zirconium ruthenium oxide (ZrRu<sub>2</sub>O<sub>5</sub>) [Pmn2<sub>1</sub>, no. 31] by r²SCAN => density 6.66 g/cm³, energy relative to competing phases 103 meV per atom, density of states at the Fermi level 0.25 per eV per atom
silver niobium sulfide (Ag<sub>2</sub>Nb<sub>2</sub>S<sub>5</sub>) [Pmm2, no. 25] by r²SCAN+rVV10 => ΔH<sub>f</sub> -0.76 eV per atom
lanthanum manganese aluminum oxide (LaMnAlO<sub>4</sub>) [Pca2<sub>1</sub>, no. 29] by r²SCAN+U => volume 11.8 Å^3/atom
Y<sub>3</sub>ThFe<sub>6</sub>Rh<sub>2</sub>Ge<sub>8</sub> [Cm, no. 8] by r²SCAN => volume 17.2 Å^3/atom
Mg<sub>19</sub>SbCN<sub>9</sub>S<sub>2</sub> [P6<sub>3</sub>/mmc, no. 194] by r²SCAN => volume 14.2 Å^3/atom
MnFe<sub>4</sub>B<sub>2</sub>P [I4/mcm, no. 140] by r²SCAN => shear modulus of elasticity 121 GPa, Young's modulus E 301 GPa
triclinic rubidium niobate by r²SCAN => shear modulus of elasticity 22 GPa, Young's modulus E 56 GPa
terbium ruthenium oxide (TbRuO<sub>4</sub>) [P2<sub>1</sub>/c, no. 14] by r²SCAN (remark: 4f moments left out) => magnetic moment per atom 0.00 μB per atom
hafnium zinc phosphide (HfZnP) [Pm, no. 6] by r²SCAN+rVV10 => density 9.09 g/cm³, energy relative to competing phases 56 meV per atom, E<sub>coh</sub> 4.89 eV per atom, density of states at the Fermi level 0.26 per eV per atom
Tl2YOsO7 [Cmmm] by HSE => calculated E<sub>g</sub> (direct) 0.84 eV
magnesium tungsten selenide (Mg<sub>2</sub>WSe<sub>4</sub>) [P-4m2, no. 115] by r²SCAN+rVV10 => ΔH<sub>f</sub> -0.83 eV per atom
Mn2CuIn [F-43m] by r²SCAN => incompressibility 93 GPa
Na3Si3N5 [P-1] by HSE => magnetic moment per atom 0.00 μB per atom
barium molybdenum silver phosphide (BaMoAgP<sub>3</sub>) [P-1, no. 2] by r²SCAN => density 5.72 g/cm³, energy relative to competing phases 86 meV per atom, E<sub>coh</sub> 4.10 eV per atom, density of states at the Fermi level 0.42 per eV per atom
titanium germanide (Ti<sub>2</sub>Ge) [P6<sub>3</sub>/mmc, no. 194] by r²SCAN => density 5.96 g/cm³, E<sub>coh</sub> 5.02 eV per atom, density of states at the Fermi level 0.084 per eV per atom
silver sulfide (Ag<sub>5</sub>S<sub>3</sub>) [Amm2, no. 38] by r²SCAN+rVV10 => magnetic moment per atom 0.00 μB per atom